DFT results

crystal, case, method, remark, result
"initially bare Cu(111), after adsorbing 18.2 Br per nm²", "reaction Br(g) → Br(surface), 0.66 nm² cell", r2SCAN+rVV10, "this method missed its lab check; a rebuilt layer, which a real surface needn't reach", mean differential reaction energy over the range from zero to this coverage -2.33 eV
"rearranged form of α-cristobalite SiO2(101) with NH2, after replacing 3.7 NH2 per nm² by Cl", "reaction NH2(surface) + HCl(g) → Cl(surface) + NH3(g), 1.63 nm² cell", HSE06//r2SCAN+rVV10, "not checked against measurements; the surface is metastable, as it has a lower form", mean differential reaction energy over the range from zero to this coverage -0.28 eV; mean ΔE_rxn from 2.5 nm⁻² up to this coverage -0.24 eV
"HCl/β-Ga2O3(010) (reconstructed, initially bare, HCl coverage 2.9 nm⁻²)", "reaction HCl(g) → HCl(surface, split or whole), 1.37 nm² cell", rev-vdW-DF2//r2SCAN+rVV10, not checked against measurements, mean differential reaction energy over the range from zero to this coverage -2.14 eV; mean ΔE_rxn from 0.7 nm⁻² up to this coverage -2.17 eV
"β-Si3N4(0001) with surface densities of 6.0 nm⁻² OH and 6.0 nm⁻² NH, following replacement of 6.0 nm⁻² OH with F", "reaction OH(surface) + 1/2 F2(g) → F(surface) + 1/2 O2(g) + 1/2 H2(g), 1.50 nm² cell", r2SCAN+rVV10, not checked against measurements; the starting surface has a lower form, mean differential reaction energy over the range from zero to this coverage -0.72 eV
"initially bare anatase TiO2(101), after replacing 3.4 O per nm² by 2 Br each", "reaction O(surface) + Br2(g) → 2 Br(surface) + 1/2 O2(g), 1.16 nm² cell", rev-vdW-DF2//r2SCAN+rVV10, not checked against measurements, mean differential reaction energy over the range from zero to this coverage 0.78 eV
monolayer MoS2 with 5.7 S per nm² replaced by Cl, "reaction S(surface) + 1/2 Cl2(g) → Cl(surface) + 1/2 S2(g), 1.40 nm² cell", r2SCAN+rVV10, "not checked against measurements; a rebuilt layer, which a real surface needn't reach", mean differential reaction energy over the range from zero to this coverage 1.33 eV
"O-precovered Mo(110) (θ_O = 0.5 ML, 2×1, threefold hollows) after Cl adsorption to a coverage of 10.7 nm⁻²", "reaction 1/2 Cl2(g) → Cl(surface), 1.12 nm² cell", rev-vdW-DF2//r2SCAN+rVV10, "r2SCAN+rVV10 missed its lab check; a rebuilt layer, which a real surface needn't reach", mean differential reaction energy over the range from zero to this coverage -1.55 eV; mean ΔE_rxn from 7.2 nm⁻² up to this coverage -0.79 eV
hydroxylated m-HfO2(001) (7.6 bridging OH/nm²) after adsorption of 7.6 HF/nm², "reaction HF(g) → HF(surface, split or whole), 1.05 nm² cell", rev-vdW-DF2//r2SCAN+rVV10, "not checked against measurements; a rebuilt layer, which a real surface needn't reach", mean differential reaction energy over the range from zero to this coverage -1.29 eV; mean ΔE_rxn from 5.7 nm⁻² up to this coverage -1.08 eV